Simulation summary

formula & symmetry & system & theory & volume [Å3/atom] \\
\hline
K2TaNbO6 & P4mm, No. 99 & +1.6% biaxial strain parallel to (001) & PET-MAD-S 1.6+D3(BJ) (machine-learned potential) & 13 \\